First-principles data

| crystal | method | closest O(ads)–Pt(surf) contact [Å] | closest C(ads)–Pt(surf) contact [Å] | oxygen–carbon bond length in the adsorbate [Å] | longest intra-adsorbate C-C bond length [Å] |
|---|---|---|---|---|---|
| cyclic adsorbate cyclo[C(O)CH2CH2CHCHCH2CH2CH] on a Pt(111) slab | rev-vdW-DF2 | 2.12 | 2.11 | 1.26 | 1.55 |